First-principles data

compound, symmetry, system, theory, defect formation energy with EF halfway between the VBM and CBM [eV]
trisodium arsenide, P63/mmc, "H interstitial, growth conditions giving the lowest defect formation energy", r2SCAN with HSE06 band edges, 0.73